Computed values

MgBeSn2P4 (space group I-4)
functional: DFT-r2SCAN
net spin moment: 0.00 Bohr magnetons per atom